{"compound": "Si2H6 adsorbed on the Si-terminated CoSi2(111) surface pre-covered by 9.0 Cl nm⁻²", "system": "surface cell area 1.12 nm²", "method": "rev-vdW-DF2", "remark": "the surface itself rearranges; may include a further rebuilding of the surface", "largest Si-H bond length inside the adsorbate [Å]": 1.50, "length of the Si–Si bond in the adsorbed state [Å]": 2.34}
{"compound": "Si2H6 adsorbed on Si-terminated IrSi(011) (axes b < a < c) precovered with 4.4 PF3 per nm²", "system": "1.57 nm² cell", "method": "rev-vdW-DF2", "largest Si-H bond length inside the adsorbate [Å]": 1.50, "length of the Si–Si bond in the adsorbed state [Å]": 2.35}